[r²SCAN] alpha-hafnium: vibrational free energy (50 K) = 19 meV/atom, vibrational free energy (100 K) = 13 meV/atom, vibrational free energy (200 K) = -15 meV/atom, vibrational free energy (298 K) = -54 meV/atom, vibrational free energy (600 K) = -218 meV/atom, vibrational free energy (1000 K) = -496 meV/atom
[r2SCAN+U] monoclinic V₄O₉ [C2/m]: energy above hull = 1 meV/atom, density = 3.29 g/cm³; vs expt.: V4O9 (orthorhombic, Pnma): density 3.77 g/cm³ (X-ray density)